First-principles data

According to PBEsol, tetragonal AuPd2Sn [P4/mmm] (with the lattice vectors of AuAg2Sn) has a resistivity times mean free path, ρλ (in the basal plane) of 14.15 10⁻¹⁶ Ω m² and a resistivity times mean free path, ρλ (along c) of 9.010 10⁻¹⁶ Ω m². At the r2SCAN level, hexagonal Mo2GaC [P-6m2] shows a resistivity times mean free path, ρλ (in the basal plane) of 9.000 10⁻¹⁶ Ω m² and a resistivity times mean free path, ρλ (along c) of 20.00 10⁻¹⁶ Ω m². According to r2SCAN, rhombohedral Zr2CO [R-3m] (under 2 GPa) has a resistivity times mean free path, ρλ (in the basal plane) of 9.430 10⁻¹⁶ Ω m² and a resistivity times mean free path, ρλ (along c) of 29.97 10⁻¹⁶ Ω m². At the PBEsol level, tetragonal MgTiPdIn [P4mm] (with the lattice vectors of MgTiCuIn) shows a resistivity times mean free path, ρλ (in the basal plane) of 13.92 10⁻¹⁶ Ω m² and a resistivity times mean free path, ρλ (along c) of 9.055 10⁻¹⁶ Ω m².